- sodium chloride NaCl [Fm-3m], brittle cleavage parallel to the (210) crystallographic plane, both surfaces Na–Cl terminated, initial interplanar distance 1.25 Å at the cleavage plane: r²SCAN+rVV10 on r²SCAN geometries (remark: not checked against measurements) relaxed work of separation (both faces together, in the 1×1 cell) 0.809 J/m², rigid work of separation (both faces together, unrelaxed) 0.873 J/m², peak traction (in rigid separation, estimated at r2SCAN's peak opening) 4.74 GPa
- A-La2O3, Au interstitial (Au_i): r²SCAN with HSE06 band edges (remark: a lower state may be missing; spin-orbit coupling matters here, and is left out; less sure for a partly filled d or f shell; r2SCAN misplaces the host's 4f levels; the host's gap may be too narrow) transition level above valence band (+3/+1) 1.49 eV, transition level below conduction band (+3/+1) 3.80 eV, transition level above valence band (+1/-1) 2.88 eV, transition level below conduction band (+1/-1) 2.41 eV
- Si, complex formed by a substitutional Ga atom and a F interstitial (Ga_Si–F_i), charge 0, atom: Si with 1 F at 1.66 Å and 3 Si at 2.33 Å, 1.7 Å from the defect: PBEsol ΔSCF on r²SCAN geometries (remark: such values missed their lab check; one k-point can split like atoms by about 0.3 eV; the frozen core may make Si's shifts 10 to 20% too large) core-level Si 2p binding-energy shift (relative to the perfect crystal) 0.99 eV
- Pt interstitial in a-Ta36Si14N50, starting positions at the largest voids, after relaxation, mean over sites: r2SCAN (remark: not checked against measurements; a learned potential made the glass; the glass settled further at some sites) solution energy (against bulk Pt) 0.20 eV
- W (110), bare, reaction C5HF6O2* + H2 → Hhfac + H* at a full inhibitor layer of hexafluoroacetylacetone (enol) (bound by Hhfac → C5HO2F6* + ½ H2; 2.0 per nm²), at a gas pressure of 10 Pa, in a 1.48 nm² simulation cell: transition-state theory on optB88-vdW//r²SCAN+rVV10 (remark: r2SCAN+rVV10 missed its lab check on layers' densities and losses; the adsorbed molecule has a nearly broken bond) Arrhenius activation energy of the reaction from the adsorbed state (250 °C) 1.25 eV, log10 of the rate constant of the reaction from the adsorbed state in s⁻¹ (250 °C) 0.6
- reduction [Sn(OH)5(H2O)]⁻ + 2 H⁺ + 2 e⁻ → [Sn(OH)3]⁻ + 3 H2O in aqueous solution: DLPNO-CCSD(T)/CBS//B3LYP-D4 plus ωB97M-V/SMD solvation with no outer waters (remark: the same calculation in ωB97M-V/SMD missed its lab check; the method's mean absolute error on like measurements is 0.29 V) standard reduction potential vs SHE 0.24 V
- C2H6_ad → 2 CH3_ad on Ir(111): RPBE//rev-vdW-DF2 (remark: not checked against measurements) reaction energy (each species adsorbed separately) 0.32 eV
- substitutional F on the O site in amorphous Ga-Zn-O (Ga:Zn = 5:1), at the position of a host O atom formerly bound to Ga (1.87 Å), Ga (1.93 Å) and Ga (1.95 Å): r2SCAN (remark: a learned potential made the glass; not checked against measurements; one site in one model; includes a lasting rearrangement of the glass) reaction energy of filling the O vacancy (negative if favourable) (from ½F2, charge 0 when empty and +1 when filled, Fermi level at the conduction band minimum) -4.74 eV, reaction energy of filling the O vacancy (negative if favourable) (from ½F2, charge +2 when empty and +1 when filled, Fermi level at the conduction band minimum) -4.96 eV
- amorphous Si3N4 with 4.3×10¹⁴ cm⁻² NH2 and 4.3×10¹⁴ cm⁻² NH, reaction N-H* + Ru(tmm)(CO)3 → N-Ru(CO)3(tmm·H)* (Ru(tmm)(CO)3 = tricarbonyl(trimethylenemethane)ruthenium) at a full inhibitor layer of benzenethiol (bound by PhSH + NH2* → C6H5S* + NH3; 3.4 per nm²), less one molecule per cell,, at a gas pressure of 10 Pa, in a 1.16 nm² simulation cell: transition-state theory on ωB97M-V//r²SCAN+rVV10 (remark: not checked against measurements; its edge-sharing tetrahedra may be unusually reactive; one patch of a glass that a learned potential made; the product can fall back, so it assumes a further step that takes 1 s; the slab has a lower form; with estimated vibrations) log10 of the net rate per site in s⁻¹, ignoring competing reactions (150 °C) -14.3, log10 of the net rate per site in s⁻¹, ignoring competing reactions (250 °C) -14.0, log10 of the net rate per site in s⁻¹, ignoring competing reactions (350 °C) -13.9
- the transition state in the aqueous oxidation of the Si-Si bond of Si(SiH3)2(OH)-SiH3 (a cluster model of silicon) by Cl2, 3 further explicit waters, etchant at 1 mol/L, one-step oxidation; at this point: 2 Si-Cl bonds form, Si-Si breaks and Cl-Cl breaks: B3LYP-D4/C-PCM Si-Si distance (bond to the leaving group) 2.514 Å, magnitude of the imaginary frequency 154 cm-1, Si-Cl distance (forming bond) 2.790 Å, angle between the forming bond and the bond to the leaving group 63 degrees
- Ge_Zn defect near the interface between amorphous Al2O3 and the amorphous InGaZn4O7 beneath it, 2.3 angstroms inside the InGaZn4O7 (amorphous) from interface 1: HSE06 (remark: one site in one model; shallow levels aren't counted) stable charge across the gap of amorphous InGaZn4O7 2 e
- first intermediate in the aqueous oxidation of the In-P bond of In(OH)2(H2O)-PH2 (a cluster model of InP) by HO2⁻, 3 further explicit waters, etchant at 1 mol/L, multistep oxidation; at this point: with the bond whole and no new group other than water on the metal after the oxidant has split: B3LYP-D4/C-PCM In-P distance (bond to the leaving group) 2.560 Å
- gas-phase reaction CH3N(CH3)CH2CHCH2 → N(CH3)2 + CH2CHCH2: PBE0-D3(BJ) (remark: not checked against measurements) reaction enthalpy at 298 K 250.0 kJ/mol, reaction entropy at 298 K and 1 bar 185 J/(mol K)
- surface obtained by adsorbing 14.4 HCl per nm² on bare a-Al2O3, in-plane supercell area: 1.11 nm2: r²SCAN+rVV10 (remark: a rebuilt layer, which a real surface needn't reach; one patch of a glass that a learned potential made) mean Bader charge before the modification (surface O bonded to 1 H of the added atoms) -1.71 e, mean Bader charge after the modification (surface O bonded to 1 H of the added atoms) -1.52 e, mean length of the intact back bonds to Al before the modification (surface O bonded to 1 H of the added atoms) 1.773 Å, mean length of the intact back bonds to Al after the modification (surface O bonded to 1 H of the added atoms) 1.826 Å
- perovskite CaTiO3 with 1 Ga for Ti and 1 Nb for Ti in 8 formula units, lowest arrangement found, stress-free, space group P1, pseudocubic axes a ≤ b ≤ c: LDA (remark: the same calculation in r2SCAN+rVV10 missed its lab check; functionals disagree on how polar it is; the cell is polar, so this may be a frozen ferroelectric's response) soft-mode frequency along a 55 cm-1, soft-mode frequency along b 87 cm-1, soft-mode frequency along c 55 cm-1, soft-mode share of the ionic permittivity along a 0.39, soft-mode share of the ionic permittivity along b 0.43, soft-mode share of the ionic permittivity along c 0.45
- gaseous TeMe(vinyl)⁺, doublet, cation of: methyl(vinyl)tellurium: ωB97X-D3(BJ) zero-point energy 2.154 eV
- zinc blende AlP, Sn-for-Al substitution (SnAl), charge +1, defect conc. 1E20 cm-3, w/o free-carrier scattering: r²SCAN + T-matrix and Boltzmann transport (remark: this method missed its lab check on dopants that give free carriers; the defect's scattering is probably a little low) mean phonon-defect scattering rate (1 THz) 0.50 ns⁻¹, mean phonon-defect scattering rate (1.5 THz) 4.0 ns⁻¹, mean phonon-defect scattering rate (2 THz) 29 ns⁻¹, mean phonon-defect scattering rate (3 THz) 200 ns⁻¹, mean phonon-defect scattering rate (4 THz) 77 ns⁻¹, mean phonon-defect scattering rate (6 THz) 56 ns⁻¹
- AsH3 adsorbed on the clean Si-Co-Si-terminated CoSi2(111) surface, molecular adsorption, coverage 0.91 nm⁻²: r²SCAN+rVV10 deformation energy of the surface 0.27 eV, deformation energy of the adsorbate 0.11 eV, interaction energy of the deformed adsorbate and surface -1.66 eV, nonlocal dispersion term of the adsorption energy -0.24 eV, zero-point energy change on adsorption 0.09 eV, highest harmonic wavenumber of the adsorbate 2190 cm-1
- bare (100) face of TiN, reaction MoO2Cl2 → MoO2Cl* + Cl* at a full inhibitor layer of thiophene (bound by thiophene → C4H3S* + ½ H2; 3.9 per nm²), at a gas pressure of 10 Pa, in a 1.78 nm² simulation cell: transition-state theory on optB88-vdW//r²SCAN+rVV10 (remark: not checked against measurements; an unconfirmed saddle; its electronic state is in doubt; other bonds change too; the product can fall back, so it assumes a further step that takes 1 s; with estimated vibrations) log10 of the net rate per site in s⁻¹, ignoring competing reactions (250 °C) 2.6, log10 of the net rate per site in s⁻¹, ignoring competing reactions (400 °C) -1.0, log10 of the net rate per site in s⁻¹, ignoring competing reactions (550 °C) -3.3
- Sc-doped, O-deficient Pca2_1 Hf0.5Zr0.5O2 with Sc on 6.25% of cation sites and O vacancies on 1.56% (charge-compensating) plus 1.56% (uncompensated) of the O sites, relaxed lattice parameters and positions (zero stress), one Hf15Zr15Sc2O62 SQS, no configurational averaging: PBEsol (remark: not checked against measurements) mean static permittivity (at fixed strain) 24.2, mean optical permittivity 5.54, static permittivity along the long axis a (at fixed strain) 21.3, static permittivity along b (at fixed strain) 25.7, static permittivity along the polar axis c (at fixed strain) 25.6
- reaction Rh(CH2CHCHCH2)(Cp)* → Rh(Cp)* + CH2CHCHCH2* on Rh(111): RPBE//rev-vdW-DF2 (remark: DFT didn't follow the whole path) activation barrier from the adsorbed reactant 0.57 eV, energy of the transition state relative to the gas-phase reactant 0.00 eV
- Cl atom transfer from adsorbed SiCl2I to the Si-terminated NbSi2(10-12) surface, leaving SiClI*: rev-vdW-DF2 (remark: this method missed its lab check) activation barrier from the adsorbed reactant 0.32 eV
- Y(Zr) substitutional point defect at the 180° domain wall with (010) wall plane in FE orthorhombic Pca2_1 ZrO2, opposite tetragonal-mode signs in the two domains, no polar-layer offset (locally Pbca), q = -1, defect at nonpolar parent coordinates (0, 0, 0), 54 Å² of DW per defect, DW motion with O crossing the cation plane: r²SCAN+rVV10 (remark: not checked against measurements) barrier for the same area of wall without the defect 0.656 eV
- aqueous half-reaction [Cu(NH3)2(H2O)4]²⁺ + e⁻ ⇌ [Cu(NH3)2]⁺ + 4 H2O: ωB97M-V/SMD//B3LYP-D4 with no outer waters and a literature proton hydration energy (remark: this method missed its lab check; the method's mean absolute error on like measurements is 0.49 V) standard reduction potential vs SHE 0.87 V